Computed values

formula; space group; method; result
Rh3PdHg4Tl2; I4/mcm; r²SCAN; enthalpy of formation -0.04 eV atom⁻¹
laurionite-type Sr(OH)I; -; r2SCAN+rVV10; net spin moment 0.00 Bohr magnetons per atom